Computed values

Formula & Symmetry & System & Method & Remark & Result \\
\hline
HgIn4As4O & R3m, No. 160 & - & HISS & - & mean atomic volume 25.9 Å3/atom \\
Ag5Cu4 & I4/mmm, No. 139 & - & r2SCAN & doubtful: two programs disagree under PBEsol & a 8.537 Å; mean Ag-site bond distance (CN = 12) 2.772 Å \\
Li7O2I3 & I4/mmm, No. 139 & lattice parameters set to Li7O2Br3 values & DD-r2SCANH & - & calculated energy band gap 6.33 eV \\
ZnAl2ZrN4 & Pm, No. 6 & - & PET-MAD-S 1.6+D3(BJ) (machine-learned potential) & - & lowest optical phonon frequency at Γ (imaginary shown as negative) 142.3 cm^-1 \\
MnFeS2 & P-4m2, No. 115 & - & N12-SX & doubtful & calculated energy band gap 0.00 eV \\
rock-salt zirconium nitride & - & - & WC & - & density of states N(E) averaged over approximately EF ± 0.4 eV 0.333 states/eV per atom \\
CrTiHfN3 & Imm2, No. 44 & - & PBEsol & - & mean atomic volume 9.8 Å3/atom \\
Na2PbGeSe4 & Cm, No. 8 & (010) in-plane biaxial strain of +2.25% & r2SCAN & - & mean atomic volume 25.8 Å3/atom \\
Cu2CdSiSe4 & Pmn21 & +3% uniaxial strain along [010], other dimensions held & r2SCAN & - & strain energy per atom 5.901 meV atom⁻¹; σ (uniaxial, tension positive) 2.747 GPa \\
Li6AsBi & P-6m2, No. 187 & - & PBEsol & - & bulk elastic modulus 31 GPa \\
Rh6ZnGaSn4 & P6/mmm, No. 191 & - & LDA (VWN) & - & density of states N(E) averaged over approximately EF ± 0.4 eV 0.649 states/eV per atom \\
zinc hexafluorostannate & R-3, No. 148 & (0001) in-plane biaxial strain of +1.5% & r2SCAN & - & (0001) out-of-plane strain -0.861 % \\
Ti2HfZn & I4/mmm & on the lattice of Ti2NbZn & PBEsol & - & density of states N(E) averaged over approximately EF ± 0.2 eV 0.757 states/eV per atom; mean carrier speed at the Fermi energy 2.405 10⁵ m/s; Drude plasma energy ħω_p averaged over directions 2.787 eV; in-plane Drude plasma frequency 2.803 eV; Drude plasma frequency for light polarized along c 2.755 eV; mean ρ0 × λ over crystal directions 21.62 10⁻¹⁶ Ω m² \\
HgAsAlSeTe3 & P1, No. 1 & - & mBEEF & - & mean atomic volume 33.7 Å3/atom \\
Ir5Ru3 & P4/mmm, No. 123 & - & HISS & doubtful & density of states N(E) averaged over approximately EF ± 0.2 eV 0.570 states/eV per atom \\
TaHf2Mo3Al2 & C2, No. 5 & - & PBEsol & - & density of states N(E) averaged over approximately EF ± 0.2 eV 1.094 states/eV per atom; isotropic shear modulus μ (Hill approximation) 58.16 GPa; Hill-averaged Young's modulus 157.1 GPa; ν (Hill average) 0.350; longitudinal wave speed cL in a polycrystal 4.814 km s⁻¹; isotropic aggregate VS 2.310 km s⁻¹ \\
CoNi3 & R-3m, No. 166 & ε_biax = +2.4% in the (0001) plane, all other strains zero & r2SCAN & without LO-TO splitting & highest phonon wavenumber at q = 0 (without LO–TO splitting) 282 cm^-1 \\
KHI2 & I4/mcm, No. 140 & - & SevenNet-0 (machine-learned potential) & - & mean atomic volume 38.9 Å3/atom \\
NbNi3 & Pm-3m, No. 221 & - & GW (G0W0@PBE) & - & calculated energy band gap 0.00 eV \\
SO3 & P21/c & +1% biaxial strain in the (010) plane & PET-OMAD-S+D3(BJ) (machine-learned potential) & - & strain energy per atom 0.177 meV atom⁻¹; average in-plane stress (σxx + σyy)/2 (tensile > 0) 0.195 GPa \\
Ca2Ir2AlSi & P4mm, No. 99 & - & r2SCAN & - & c-axis resistivity scaling figure of merit (ρ0λ) 24.39 10⁻¹⁶ Ω m² \\
Ba2TiPbO6 & Amm2 & - & AK13 & doubtful & direction-averaged hole mass mh (harmonic mean) 0.626 m₀ \\
Ni4SiAs3 & P-6m2 & - & PBEsol & - & bulk elastic modulus 163 GPa \\
Y3Ni2O6 & I4/mmm & - & r2SCAN & - & bulk elastic modulus 169 GPa \\